Simulation summary

- MoNbN in P4/nmm, +2% (001) biaxial strain: r²SCAN average volume per atom 12.8 A^3/atom
- Cd6Te5Se in Cm, +2.25% biaxial strain parallel to (010), zero out-of-plane strain: bond-order (force field) (remark: without LO-TO splitting) highest Γ-point phonon frequency 190 cm^-1
- Ge5Sb3 in Pm-3m: GGA-PBEsol average volume per atom 22.5 A^3/atom
- Au2AgCuIn2 in P-4m2: PET-OMat-S (machine-learned potential) average volume per atom 21.8 A^3/atom